At the HSE06 level, the In–Ga complex (In<sub>Si</sub>–Ga<sub>Si</sub>) in diamond cubic elemental silicon (M<sub>tot</sub> = 0 μ_B at q = 0, M<sub>tot</sub> = 1 μ_B at q = -1) (remark: such values missed their lab check) shows an energy released on relaxing charge state 0 from the equilibrium geometry of charge state -1 to its own of 0.20 eV, an electron–phonon coupling strength (Huang–Rhys factor) in charge state 0, from the geometry of charge state -1 of 12, a 1D effective phonon energy ħΩ, charge 0, 0/-1 CCD of 16 meV, an energy released on relaxing charge state -1 from the equilibrium geometry of charge state 0 to its own of 0.24 eV, an electron–phonon coupling strength (Huang–Rhys factor) in charge state -1, from the geometry of charge state 0 of 12 and a 1D effective phonon energy ħΩ, charge -1, 0/-1 CCD of 21 meV.
At the r2SCAN on HSE06 geometries level, Si on Hf's site next to Si on Hf's site in HfSiO4 (I41/amd) (charge +2, spin 1, about C1 symmetry, nucleus: O with 1 Si at 1.63 Å and 2 Hf at 2.12 to 2.33 Å, 4.45 Å from the atom with the most spin) (remark: in a test radical the isotropic part was over 25% off the all-electron value) shows an isotropic ¹⁷O HFCC of -6.91 MHz and an anisotropic part b of the ¹⁷O hyperfine interaction (A∥ = a<sub>iso</sub> + 2b) of -6.09 MHz.
At the LAK on r2SCAN geometries level, a Zn atom (bonded to 4 O; 2.87 Å from the defect) at interstitial H (charge +1; as a hydroxyl; nearest metals Zn at 2.2 Å, In at 2.5 Å, In at 2.7 Å, Zn at 2.8 Å and Zn at 2.9 Å) in indium zinc oxide (amorphous, 1 In per 2 Zn) (remark: such values missed their lab check; a learned potential made the glass) shows an electric quadrupole interaction constant C_Q(⁶⁷Zn) of 21.8 MHz.
According to r2SCAN on HSE06 geometries, the S–Al complex (S<sub>O</sub>–Al<sub>Si</sub>) in α-quartz silicon(IV) oxide (P3<sub>2</sub>21) (charge +2, spin 1/2, about C1 symmetry, nucleus: S with 1 O at 1.58 Å and 1 Si at 2.35 Å, part of the defect and with the most spin) has an integrated spin magnetization in the atom's Voronoi volume of 0.706 electrons.
According to r2SCAN, Pca2₁ ZrO<sub>2</sub> with 6.25% Ga on cation sites, compensated by vacancies on 1.56% of O sites ((001) film, -1% biaxial strain, Zr<sub>30</sub>Ga<sub>2</sub>O<sub>63</sub> SQS cell, homogeneous polarization switching with polar and spacer layers interchanged) (remark: not checked against measurements) has a transition-state energy for polarization switching, relative to the initial polar state of 27.4 meV per formula unit, a relative energy of the reversed state (initial state = 0, dopants not redistributed) of 23.5 meV per formula unit and a spontaneous polarization P<sub>s</sub> (half the switched charge along c) of 42.8 μC/cm².
At the HISS level, the vacancy–Ga complex (V<sub>Si</sub>–Ga<sub>Si</sub>) in 4H-carborundum (P6<sub>3</sub>mc) (hh configuration (hexagonal Si site + hexagonal Si site), total magnetic moment 2 μB for q = -1 and 3 μB for q = -2) (remark: the same atoms are lower as another defect; the spin is unsure; may be a broken-symmetry spin state; the pair isn't bound at some charges; this method missed its lab check) shows a transition level ε(2-/1-) measured from the VBM of 2.21 eV and a transition level ε(2-/1-) measured down from the CBM of 1.47 eV.
At the ωB97X-D3(BJ) level, the addition channel of the gas-phase WOF<sub>4</sub> + BCl<sub>3</sub> reaction leading to W(BCl<sub>2</sub>O)ClF<sub>4</sub> shows a Hirshfeld charge of W in the first reactant of 1.01 e, a R_B–Cl (reacting bond in reactant 2) of 1.74 angstrom, a MBO(B–Cl) for the reacting bond in the second reactant of 1.33 and a Hirshfeld charge at the B center of the second reactant of 0.16 e.
At the r2SCAN level, the H_i defect in amorphous In-Ga-Sn-Zn oxide (In:Ga:Sn:Zn = 2:1:1:2) (charge state q = -1, hydroxyl with r(O–Sn) = 2.21 Å, r(O–In) = 2.31, 2.41 Å and r(H···O) = 2.2 Å to the next O) (remark: a learned potential made the glass; this method's wavenumbers just missed their lab check) shows an ω(O-H), harmonic stretch of 3509 cm^-1.
At the LAK with a full core hole on r2SCAN geometries level, an O atom (neighbours Ga at 1.90 Å (which has 4 O), Zn at 1.98 Å (4 O), Zn at 2.05 Å (4 O), Zn at 2.10 Å (4 O); 1.75 Å from the defect) at an O vacancy (charge +2; the missing O was bonded to 2 Ga and 2 Zn; nearest metals Ga at 1.8 Å, Zn at 2.3 Å, Zn at 2.6 Å, Ga at 2.6 Å and Zn at 3.0 Å) in amorphous Ga-Zn oxide (Ga:Zn = 2:1) (remark: such values missed their lab check; a learned potential made the glass; includes a lasting rearrangement of the glass) shows an O K-edge NEXAFS onset shift referenced to the same atom without the defect of 0.45 eV and a ΔE<sub>centroid</sub> (O K-edge XAS, relative to the same atom without the defect) of -0.64 eV.
According to r2SCAN, O vacancy near the amorphous Hf<sub>0.5</sub>Zr<sub>0.5</sub>O<sub>2</sub>/amorphous SiO<sub>2</sub> interface (0.3 Å into the amorphous Hf0.5Zr0.5O2 from interface 1, total charge 0, reaction: the O vacancy + H2 → 2 H on its cations) (remark: one path at one site in one model; the H2 is bound to the site; the reactants have a lower arrangement; not checked against measurements) has an E<sub>IS</sub> relative to neutral site + H<sub>2</sub>(g) of 0.43 eV.
At the transition-state theory on rev-vdW-DF2//r2SCAN+rVV10 level, the ligand transfer F* + SOCl2 → Cl* + SOFCl, which hands Cl to the added Zr atom (originally bonded to 6 F) on β-ZrF4(100) with one added ZrF4 unit (1.54 nm² cell) (remark: r2SCAN+rVV10 missed its lab check on barriers; a higher saddle may lie on the way; the barrier may be largely the molecule's release from another site) shows a log10 r (r in s⁻¹ per free site) from the gas phase at 1 Torr, 150 °C of -4.7, a log10 r (r in s⁻¹ per free site) from the gas phase at 1 Torr, 250 °C of -3.7, a log10 r (r in s⁻¹ per free site) from the gas phase at 1 Torr, 350 °C of -3.0, a log10 of the surface reaction rate constant in s⁻¹ at 150 °C, from the adsorbed state of 0.7, a log10 of the surface reaction rate constant in s⁻¹ at 250 °C, from the adsorbed state of 3.1 and a log10 of the surface reaction rate constant in s⁻¹ at 350 °C, from the adsorbed state of 4.7.
According to HSE06 (relaxed in HSE06), an O vacancy with one H inside, in amorphous InSnO (cation ratio In:Sn = 1:1) (remark: a learned potential made the glass; not checked against measurements; leaves out levels buried in the valence band; some of its traps are shallow in r2SCAN, and may ionise in a larger cell) has a standard deviation over sites of the occupied Kohn-Sham defect level, charge -1 of 0.27 eV.
According to r2SCAN with HSE06 band edges, a vanadium-on-Y substitution in YAl<sub>3</sub>N<sub>4</sub> (Cm) (ordered phase of the alloy) (remark: this method missed its lab check on levels) has a ZPL position for electron capture by a center of charge +2 of 2.03 eV, an E<sub>rel</sub> (e⁻ capture at q = +2) of 0.58 eV, a mean energy of the phonons coupled to electron capture by a center of charge +2 of 93 meV, a lower bound on the Huang–Rhys factor S for electron capture in charge state +2 of 6.2, a configuration-coordinate crossing-point barrier for electron capture by the +2 charge state of 0.92 eV and a PL FWHM (300 K, electron capture, initial charge +2) of 0.56 eV.
At the PBE0-D4//rev-vdW-DF2 level, solid C12H27S3Sb (SMILES CC(C)(C)[S][Sb]([S]C(C)(C)C)[S]C(C)(C)C) (molecular crystal, space group P63, 2 formula units per primitive cell, an ordered model of a disordered crystal) (remark: the same calculation in rev-vdW-DF2 missed its lab check on differences between like compounds; melting and decomposition are ignored) shows a decimal logarithm of the saturated vapour pressure in Pa at 25 °C of -1.6, a decimal logarithm of the saturated vapour pressure in Pa at 100 °C of 2.3, a decimal logarithm of the saturated vapour pressure in Pa at 150 °C of 4.1, a decimal logarithm of the saturated vapour pressure in Pa at 200 °C of 5.5 and a solid–vapour equilibrium temperature at 1 Torr of 370 K.
According to ωB97M-V//r2SCAN+rVV10, the reaction Ga(OH)3* → Ga vacancy + Ga(OH)3(g) at a top Ga atom (originally bonded to 5 F) on GaF<sub>3</sub>(01-12) surface at its five-coordinated site (in-plane supercell area: 2.01 nm2) (remark: not checked against measurements) has an etch product desorption energy of 5.51 eV.
According to LDA on r2SCAN+rVV10 geometries, a polar Pca2_1 HfO<sub>2</sub>(001) slab between the (110) faces of two vanadium electrodes shorted together (single-domain ferroelectric 8 cation planes thick, misfit taken up by straining bcc V, abrupt interfaces, taking P = 0 for cubic fluorite) (remark: not checked against measurements) has a normal component of the electric field within the film (negative if directed against the polarisation) of -1.1 MV/cm.
According to r2SCAN+rVV10, a free-standing (110) film of 6 cation layers cut from rutile (P42/mnm) TiO2 (2×1 cell, bare, doped with 1 Ca for Ti and 1 O vacancy per 38 Å² cell, dopants in the middle layers) (remark: not checked against measurements) has an average effective coordination number of Ca of 5.4, a mean Ca–ligand bond length of 2.271 angstrom, a mean net atomic charge of Ca from Bader analysis of 1.58 e, a min. V_O–Ca spacing of 1.34 angstrom and an average change in host bond vectors far from the dopant sites of 0.02 angstrom.
According to rev-vdW-DF2, SiH4 adsorbed on Si-terminated PtSi(011) (axes b < a < c) precovered with 3.8 CH3 per nm² (periodic surface cell of 1.58 square nanometres) (remark: this method missed its lab check on clean surfaces) has a ΔE<sub>ads</sub> (negative for stable adsorption) of -0.26 eV and a shift in adsorption energy vs. the clean surface (positive if weaker) of -0.04 eV.
According to rev-vdW-DF2, Ru in place of one Ti atom 2.2 Å below the TiN(100) surface (remark: this method missed its lab check on pure metals) has a substitution energy of Ru for Ti relative to bulk Ru and bulk Ti of 4.81 eV and an energy of the impurity at this site relative to the same kind of site 4.2 Å deep (negative means more stable here) of -0.49 eV.
At the r2SCAN on r2SCAN+rVV10 geometries level, a Cl atom (bonded to Ga of the surface; accepting 3 H bonds from O) of reacted SiMe3Cl (split into C3H9Si (on O) and Cl (on Ga)) on hydroxylated β-Ga2O3(010), with 5.8 terminal OH and 5.8 bridging OH per nm² (coverage 0.73 per nm²) (remark: other products may be lower) shows a ground-state Bader charge of Cl of -0.71 e, a Q<sub>Bader</sub> of Cl (final state, incl. core-hole charge) of 0.02 e and an adsorbate Bader electron gain in the core-hole state (overstates charge transfer) of 0.23.
At the HSE06 on r2SCAN+rVV10 geometries level, Zr-doped wurtzite Al<sub>0.75</sub>Sc<sub>0.25</sub>N with Zr on 6.25% of cation sites and charge-compensating vacancies on 2.08% of cation sites (film orientation (0001), -2% biaxial strain, single quasi-random Al<sub>32</sub>Sc<sub>12</sub>Zr<sub>3</sub>N<sub>48</sub> supercell, lowest unconstrained path located for switching 48 formula units) (remark: not checked against measurements) shows a transition-state energy for polarization switching, relative to the initial polar state of 66.1 meV per formula unit.
According to r2SCAN+rVV10, the band of the wag of SiH2 bonded to two O (one mode per cell) at the reacting site after the step O-SiH2(NEt2)* + H2O → O-SiH2(OH)* + HNEt2 (earlier: SiH2(NEt2)2 binds at O-H and loses NEt2 as HNEt2) on amorphous InGaZnO4 with 6.9 OH per nm² (1.2 nm² cell) (remark: such values missed their lab check in r2SCAN+rVV10; one small patch, and a learned potential made the glass; the product may have lower forms) has a vibrational frequency in the harmonic approximation of 940 cm^-1 and a harmonic frequency with H replaced by D of 688 cm^-1.
At the HSE06 on r2SCAN geometries level, the recoil ejection of HfF3 from the surface of fluorinated m-HfO<sub>2</sub>(001) with a bridging-F coverage of 7.6 nm⁻², subsequently modified by exchanging O for 2 F at 0.9 nm⁻² (whole HfF<sub>3</sub> group kicked away from the surface along its normal, ligands shared with neighbours included, 4 Hf-O and 3 F-Hf surface bonds, Hf 2.30 Å below the topmost atom, 1.06 nm² slab cell at 0 K) (remark: not checked against measurements) shows an energy cost of removing a neutral HfF<sub>3</sub> group with both fragment and surface held rigid of 15.79 eV.
According to ωB97M-V/C-PCM//B3LYP-D4, the aqueous oxidation of the Si-B bond of SiH2(OH)-BH3⁻ (a cluster model of boron-doped silicon) by H2O2 with F⁻ (one-step oxidation mechanism, with 3 additional explicit waters, etchant as a preformed complex at 1 M) (remark: this method missed its lab check; the change with temperature is unreliable; continuum solvation is poor at so high a charge) has a log10 of the reaction rate per bond in 1/s from the Eyring equation at 80 °C with the preassociated etchant complex at 1 M of -8.8.